Simulation summary

HSE06 predicts that tetragonal Sr2SnO4 (strontium orthostannate) (P42/ncm) has a formation energy of -2.48 eV/atom. PBEsol gives tetragonal Hg2SSe (I-42d) (remark: doubtful) a formation energy of -0.19 eV/atom. r2SCAN+D4 gives GaAl4N5 (I4/m) (remark: doubtful) a hole mass (harmonic mean over directions) of 0.589 m_e. LDA+U gives a neutral U-on-Cd antisite in UCdO4 (Cmmm) (24-atom cell) a net spin moment of the cell of 4 μB and a largest spin moment on one atom of 0.868 μB. BLYP gives CaP4 (P21/c) (remark: doubtful: it includes the strain energy of another functional's geometry) a formation energy of -0.56 eV/atom. HSE06 gives monoclinic AlB2P2As (C2) a volume of 14.9 Å³/atom. v2-sregTM predicts that a sheet of trigonal Ga2Fe2S5 (P-3m1) (1 layer) (remark: not the ground state) has a largest spin moment on one atom of 3.442 μB. r²SCAN gives rhombohedral Ir6Ta7(10-11) surface (R-3m) (4.5 Å film) a calculated band gap of 0.00 eV. rVV10 predicts that trigonal RuLi2Br6 (P-31m) has a density of states within about 0.2 eV of the Fermi level of 0.581 states/eV per atom, a spin polarisation near the Fermi level of -98.46 %, a shear modulus (Hill average) of 9.05 GPa, a Young's modulus (Hill average) of 23.58 GPa, an elastic constant C11 of 44.68 GPa and an elastic constant C12 of 14.62 GPa. PET-OMat-S (machine-learned potential) predicts that lead at the silicon position in CsCl-type ruthenium monosilicide (Pm-3m) (1 in 16) has a substitution energy of 3.98 eV. HSE06 predicts that hexagonal Al3Ti4 (P63/m) (remark: doubtful: it includes the strain energy of another functional's geometry) has a formation energy of -0.37 eV/atom. r2SCAN+SOC predicts that a neutral vacancy on the platinum sublattice (site 3 of 3) in tetragonal Ga3AgPt4Ca2 (P-4m2) (40-atom cell) has a density of states within about 0.4 eV of the Fermi level of 0.348 states/eV per atom. LDA gives the (100) surface of Pb2Sn2SeTe3 (C2/m) (21.8 Å film) (remark: doubtful: it includes the strain energy of another functional's geometry) a surface energy of 0.60 J/m2. HSE06 predicts that hexagonal Zr5Sb3P (P63/mcm) has a density of states within about 0.4 eV of the Fermi level of 0.470 states/eV per atom. HSE03 gives tetragonal ZnTa (P4/nmm) a volume of 17.0 Å³/atom. r²SCAN gives monoclinic Bi2Au3Cd5Pd8 (Cm) a density of states within about 0.4 eV of the Fermi level of 0.369 states/eV per atom and an energy of mixing from Pd4Au4Bi and Pd4Cd4Bi in the I4/mmm structure of -43.01 meV/atom. rVV10 predicts that a sheet of In2S3 (Cm) (3 layers) (remark: doubtful) has an electron affinity of 5.40 eV. r²SCAN predicts that neutral iridium on the ytterbium site in C15 Ir2Yb (24-atom cell) has a mean outward shift of the defect site's first shell of neighbours of -0.078 Å and a largest shift of a host atom of 0.199 Å. r²SCAN predicts that orthorhombic Cu2K4AsSb (Amm2) has a calculated widest gap near the Fermi level of 1.283 eV and a calculated gap between filled and empty levels of 1.283 eV. PBEsol gives Hf3Rh2PdAl3 (P-62m) a lowest optical phonon at the zone centre (negative if imaginary) of 100.0 cm⁻¹. r²SCAN predicts that trigonal GaBN2(11-20) surface (P3m1) (5.7 Å film) has a surface energy of 0.18 J/m2. optB88-vdW predicts that orthorhombic CdMgTe2 (Pmn21) has a volume of 35.5 Å³/atom. HSE12+SOC predicts that the (010) surface of MgOsO4 (Cmmm) (13.0 Å film) (remark: doubtful: it includes the strain energy of another functional's geometry) has a surface energy of 0.72 J/m2. HSE06 predicts that cubic ZnNiCoZr (F-43m) has a density of states within about 0.2 eV of the Fermi level of 0.648 states/eV per atom and a mean Fermi velocity of 3.997 10⁵ m/s.